DFT results

amorphous In-Ga-O with In:Ga = 2:1, In atom (bonded to 6 O; 2.78 Å from the defect) at interstitial H (charge +1; as a hydroxyl; nearest metals Ga at 2.4 Å, Ga at 2.4 Å, Ga at 2.4 Å, In at 2.8 Å and In at 2.9 Å) by HSE06 on r2SCAN geometries (remark: such values missed their lab check, which had only other elements; a learned potential made the glass) → C_Q (e²qQ/h) of ¹¹⁵In -187 MHz
antiferrodistortive strontium titanium trioxide, Cr substitutional on Ti, net spin 0 μB at charge +2 and 1 μB at charge +1 by r2SCAN meta-GGA (remark: the same atoms are lower as another defect; depends on the cell's size; may include a distortion of the host itself; from an extrapolated curve; such barriers missed their lab check, and real ones can be far lower) → classical electron trapping barrier from configuration-coordinate potential energy curves, defect charge +2 before capture 0.30 eV
CH3CH(CH3)OH* → CH3CH(CH3)O* + H* on Rh(111) with 2.5 nm⁻² of preadsorbed N,N'-dimethylacetamidinate, 1.57 nm² cell, Me-amd: N,N'-dimethylacetamidinate by harmonic transition-state theory on rev-vdW-DF2 (remark: this method missed its lab check on clean surfaces' barriers; may be too fast, as any rise to the separated fragments isn't counted) → base-10 logarithm of the forward reaction rate constant in s⁻¹ at 200 °C 6.4, base-10 logarithm of the forward reaction rate constant in s⁻¹ at 300 °C 7.3, base-10 logarithm of the forward reaction rate constant in s⁻¹ at 400 °C 8.0
α-cristobalite SiO2(101) with 4.9 single silanols per nm², band of the rock of CH3 bonded to N (mixed with the antisymmetric deformation of CH3 bonded to N; the 2nd highest in wavenumber of 4 such; one mode per cell) at the reacting site after the step O-SiMe3* + SiH(NMe2)3 → O-SiH(NMe2)2* + SiMe3(NMe2) (earlier: SiMe3(NMe2) binds at O-H and loses NMe2 as HNMe2), 1.6 nm² cell by DFT (PBEsol) (remark: not checked against measurements; the product may have lower forms) → IIR per cell (E ⊥ surface) 74 km/mol
SiO2/4H-SiC (polar faces), C atom (bonded to 1 P at 1.82 Å and 3 Si at 1.89 to 1.98 Å; bonded to the added P; 1.3 Å into the 4H-SiC from the interface at the Si face (0001) of 4H-SiC) at a Si dangling bond (backed by three C) with P in place of the Si (charge +1; spin moment 1 μB; 0.9 Å into the 4H-SiC from the interface at the Si face (0001) of 4H-SiC) in a stack by HSE06 ΔSCF (remark: atoms' shifts narrowly missed their lab check; one small model of the interface; the mean of any spin-split line) → C 1s binding energy shift with respect to the same atom without the defect 1.47 eV
reconstructed bare monoclinic HfO2(001) with O then replaced by 2 Cl at 5.7 per nm², recoil ejection of HfCl4 from the surface, kick along the outward normal to the group HfCl4 as a whole with ligands that it shared with its neighbours, which has 2 Hf-O and 3 Cl-Hf bonds to the surface and whose Hf lies 2.26 Å below the highest atom, 1.06 nm² cell at 0 K by r2SCAN molecular dynamics (remark: not checked against measurements) → estimated outward translational kinetic energy of emitted HfCl4 far from the surface, given a recoil of 7.082 eV 0.19 eV, estimated outward translational kinetic energy of emitted HfCl4 far from the surface, given a recoil of 7.471 eV 0.64 eV, estimated outward translational kinetic energy of emitted HfCl4 far from the surface, given a recoil of 12.34 eV 5.12 eV
clean W(110), I atom (bonded to 3 W of the surface) of reacted TiI4 (split into I3Ti (on W) and I (on W)), coverage 0.88 per nm² by r2SCAN on r2SCAN+rVV10 geometries (remark: other products may be lower) → ground-state q_Bader(I) -0.48 e, Bader charge on core-ionised I, counting the hole's positive charge -0.13 e, Bader electrons gained by the adsorbate upon core-hole creation (overestimates the charge transfer) 0.74
nitrogen on the oxygen site near the Al2O3/Al0.25Ga0.75N(0001) interface, 4.7 Å into the amorphous Al2O3 from interface 1, the Ga face, (0001), of Al0.25Ga0.75N against Al2O3, at a site bonded to 3 Al by TASK (remark: one site in one model; the glass itself may hold the carrier; includes a wider rearrangement of the stack; the same calculation in HSE06 missed its lab check) → E(+2/0) − EV, with EV of Al0.25Ga0.75N 0.25 eV
cubic zinc monoselenide, C substitutional on Se, charge -2, no free-carrier scattering, 1e20 defects/cm³ by HSE06 (partly with r2SCAN force constants) + T-matrix and Boltzmann transport (remark: the same calculation in r2SCAN missed its lab check on dopants that give free carriers; the defect's scattering is probably a little low) → suppression of the phonon thermal conductivity at 300 K 25 %, additional thermal resistivity at 300 K 19 m K/kW
Si-H bond oxidation by H2O2 together with HF in water, with the SiH(SiH3)2-H cluster representing silicon, 3 further explicit waters, etchant at 1 mol/L, its parts already together, one-step oxidation by ωB97M-V/SMD//B3LYP-D4 (remark: this method missed its lab check) → electronic energy of the transition state relative to the separated reactants (Si-O forms, H-O forms, Si-H breaks, O-O breaks and 4 H transfers) 98.7 kJ/mol
nickel monosilicide in Pnma, pair of off-center substitutional N atoms on Ni sites, MnP type structure, 96-site supercell, 3.50 Å apart, on lattice sites 2.69 Å apart, sharing no host neighbours, each N beside 3 Si and 1 Ni by PBEsol on rescaled r2SCAN geometries (remark: not checked against measurements; may include binding to the vacancy beside N; the interaction reaches far, so further shells and periodic images may matter) → binding energy of the complex (positive if association is favoured) -0.069 eV
dissociation of adsorbed cyclo[C(CH3)(SiCl)CHCHCHCH] into adsorbed MeCp and adsorbed SiCl on Si-terminated ZrSi2(021), with axes c < a < b by rev-vdW-DF2 (remark: not checked against measurements) → reaction energy at infinite separation of the adsorbed species -0.81 eV
OH-covered m-ZrO2(001) with 7.5 nm⁻² bridge-bonded OH, after one-for-one F-for-OH exchange of 0.9 OH nm⁻², 1.07 nm² cell by r2SCAN+rVV10 → mean net atomic charge (Bader) of added F with 2 Zr neighbors -0.77 e, mean F-Zr bond length for added F bonded to 2 Zr 2.151 Å
As vacancy with added NH near the interface of Al2O3 on cation-terminated In0.5Ga0.5As(001), 2.0 Å into the In0.5Ga0.5As from interface 1, the upper cation-terminated (001) face of In0.5Ga0.5As against Al2O3 by HISS (remark: one site in one model; includes a wider rearrangement of the stack; not checked against measurements) → binding energy (positive if bound) relative to a free NH radical, charge +1 before and after 4.70 eV, binding energy (positive if bound) relative to a free NH radical, charge 0 before and after 4.09 eV, binding energy (positive if bound) relative to a free NH radical, charge -1 before and after 3.77 eV, ΔEb (positive if bound) relative to a free NH radical for EF = E_VBM(In0.5Ga0.5As) 4.70 eV, NH-radical binding energy, positive if bound, Fermi level at the gap center of In0.5Ga0.5As 4.70 eV, energy released on binding a free NH radical, EF at the CBM of In0.5Ga0.5As 4.69 eV
aqueous Si(GeH3)3-GeH3 + NH2O⁻ reaction (Si–Ge cleavage, SiGe cluster model), 3 further explicit waters, etchant at 1 mol/L, associative path by ωB97M-V/C-PCM//B3LYP-D4 (remark: this method missed its lab check; no saddle was found, so a constrained structure stands in for it) → Gibbs free energy of TS2 (Si–Ge bond cleavage) relative to the separated reactants at 25 °C 33.8 kJ mol⁻¹
gas-phase ion-pair formation e⁻ + PMe2(NEtMe) → PMe(NEtMe)⁺ + CH3⁻ + e⁻ by PBE0-D3(BJ)//ωB97X-D3(BJ) (remark: not checked against measurements) → thermodynamic threshold (T = 0 K) 9.13 eV